Computed values

compound  space group  theory  result
Ba2MnP2 (barium manganese phosphide)  Ibam, No. 72  r2SCAN+rVV10  net magnetic moment 0.00 μB per atom
Cs2TlUBr6 (cesium thallium uranium bromide)  Pmmn, No. 59  r2SCAN+U  site moments (U) 2.77 μB
FePd6Au3  P21/m  r2SCAN  magnetisation 0.36 T; spin polarisation at Fermi level -47 %
ZrMoFe4 intermetallic  F-43m, No. 216  r2SCAN  shear modulus 91.5 GPa; Young's modulus 231 GPa; Poisson ratio 0.26; density 8.12 g/cm³; hydrostatic bulk modulus 160 GPa; universal anisotropy index 0.05
K2EuBr4 (potassium europium bromide)  Pbam, No. 55  r2SCAN+rVV10  electron mass (along c) 0.33 m_e; electron mass (along a) 0.47 m_e; electron mass (along b) 0.49 m_e
Sr3MgRh3 intermetallic  Cmcm, No. 63  r2SCAN  reflectance (450 nm) 46 %; reflectance (550 nm) 51 %; reflectance (633 nm) 50 %; reflectance (650 nm) 51 %
YBiRuO6 (yttrium bismuth ruthenium oxide)  P-31c, No. 163  r2SCAN  electrons per atom (filled shells, Y 4d) 1.1; band centre from the Fermi level (filled shells, Y 4d) -3.54 eV; electrons per atom (filled shells, Bi 6s) 1.6; band centre from the Fermi level (filled shells, Bi 6s) -8.63 eV; electrons per atom (filled shells, Bi 6p) 1.2; band centre from the Fermi level (filled shells, Bi 6p) -4.55 eV
BaNiCuP2  I-4m2  r2SCAN  mean Bader basin volume (Ba) 25.2 Å³; mean Bader basin volume (Ni) 12.8 Å³; mean Bader basin volume (Cu) 12.3 Å³; mean Bader basin volume (P) 21.9 Å³
Ti4Fe3Pt  P4/mmm  r2SCAN  mean Bader basin volume (Ti) 9.9 Å³; mean Bader basin volume (Fe) 16.4 Å³; mean Bader basin volume (Pt) 23.5 Å³
UB2C  R-3m  r2SCAN  shear modulus 143 GPa; Young's modulus 340 GPa; Poisson ratio 0.18; density 9.98 g/cm³; hydrostatic bulk modulus 176 GPa; universal anisotropy index 0.41
Zr3AsN  Cmcm, No. 63  r2SCAN  electrons per atom (filled shells, N 2p) 4.1; band centre from the Fermi level (filled shells, N 2p) -5.01 eV
CuRe2O8·4H2O  P-1, No. 2  r2SCAN+rVV10  sizes of spin moments (with spin-orbit coupling, Cu) 0.75 μB; net spin moment (with spin-orbit coupling) 1.00 μB per formula unit
RaPb2C2O6F2  R-3m, No. 166  r2SCAN shifted to the HSE06 gap with spin–orbit coupling  refractive index at long wavelengths 1.93; electronic permittivity 3.73; refractive index at 589 nm 1.98; birefringence at long wavelengths 0.196; birefringence at 589 nm 0.220; Abbe number 28
Ta2Nb3Mo3 intermetallic  Immm, No. 71  r2SCAN  bulk modulus 214 GPa
Sr3Ga2SnSi (strontium gallium tin silicide)  Imm2, No. 44  r2SCAN  elastic constant (C11) 105 GPa; elastic constant (C12) 17.7 GPa; elastic constant (C13) 22.1 GPa; elastic constant (C22) 78.1 GPa; elastic constant (C23) 20.4 GPa; elastic constant (C33) 89.5 GPa
BaSc2Pd9 intermetallic  R-3m, No. 166  r2SCAN  states at the Fermi level per eV per atom of its element (Ba 5d) 0.36; states at the Fermi level per eV per atom of its element (Sc 3d) 0.45; states at the Fermi level per eV per atom of its element (Pd 4d) 0.65
Sr2MgZn4Ge3  P-4m2  r2SCAN  interband ε2 (3 eV) 19; interband ε2 (5 eV) 5.8
Rb2CoPt2Se4  C2/m  r2SCAN+rVV10  theoretical least direct gap 0.92 eV; theoretical band gap with spin-orbit coupling 0.86 eV
BaRbSbSe4  P2_1/m, No. 11  r2SCAN+rVV10  electrons per atom (filled shells, Rb 4p) 6.0; band centre from the valence band top (filled shells, Rb 4p) -10.42 eV; electrons per atom (filled shells, Ba 5p) 6.0; band centre from the valence band top (filled shells, Ba 5p) -12.27 eV; electrons per atom (filled shells, Sb 5s) 1.4; band centre from the valence band top (filled shells, Sb 5s) -10.29 eV
ZrHf3C2S2  P3m1, No. 156  r2SCAN  nearest neighbours (Hf–C) 2.27 Å; nearest neighbours (Zr–C) 2.33 Å; nearest neighbours (Hf–S) 2.65 Å
Mo2Cr21C6 (molybdenum chromium carbide)  Fm-3m, No. 225  r2SCAN  plasma frequency 1.06 eV; rms Fermi velocity 0.82 ×10⁵ m/s; resistivity times mean free path 39.3 ×10⁻¹⁶ Ω m²; spin polarisation of current 8 %
HgBi2 intermetallic  I4/mmm, No. 139  r2SCAN+rVV10  volume 31.1 Å³ per atom
Cu2CoGa intermetallic  F-43m, No. 216  r2SCAN  absorption of a small sphere in water (400 to 700 nm) 21 μm²/μm³; absorption of a small sphere in water (700 to 1350 nm) 4.2 μm²/μm³
EuPtSn intermetallic  Pnma, No. 62  r2SCAN  elastic constant (C44) 41.2 GPa; elastic constant (C55) 24.3 GPa; elastic constant (C66) 30.6 GPa
Ta2Ti4Si3C3  C2/c, No. 15  r2SCAN  states at the Fermi level 0.35 per eV per atom
Rb2NaPbBr5  Cmc21  r2SCAN+rVV10  field gradient Vzz (Na) 0.97 ×10²¹ V/m²; field gradient's asymmetry (Na) 0.73; quadrupole coupling size (Na) 2.44 MHz; highest NQR line (Na) 1.33 MHz; field gradient Vzz (Pb) -8.44 ×10²¹ V/m²; field gradient's asymmetry (Pb) 0.86
K3At2Cl  P-3m1, No. 164  r2SCAN+rVV10  volume 40.3 Å³ per atom
Cs2CePuSe4 (cesium cerium plutonium selenide)  P2/m, No. 10  r2SCAN+rVV10  mean electron effective mass 39.00 electron masses
YMg11Al intermetallic  C2/m, No. 12  r2SCAN  mean Bader basin volume (Y) 22.9 Å³; mean Bader basin volume (Mg) 14.3 Å³; mean Bader basin volume (Al) 69.7 Å³
Rb2Pt2Cd  R-3m  r2SCAN+rVV10  plasma frequency 4.19 eV; rms Fermi velocity 7.49 ×10⁵ m/s; resistivity times mean free path 21.5 ×10⁻¹⁶ Ω m²; lowest plasma frequency 2.28 eV; highest plasma frequency 4.87 eV; resistivity times mean free path along best axis 16.1 ×10⁻¹⁶ Ω m²
ScPtGa5  P4/mmm  r2SCAN  bulk modulus 100 GPa
C8H6ClN3O  P-1  r2SCAN+rVV10 shifted to the HSE06 gap  refractive index at long wavelengths 1.82; electronic permittivity 3.31; refractive index at 589 nm 1.87; birefringence at long wavelengths 0.531; birefringence at 589 nm 0.606; Abbe number 21